1. Ni10PbSiAs2 (space group I4/mmm): OFR2 (remark: doubtful: it includes the strain energy of another functional's geometry) energy relative to the composition-weighted average of Ni5PbAs and Ni5SiAs in their P4/mmm forms 22.02 meV per atom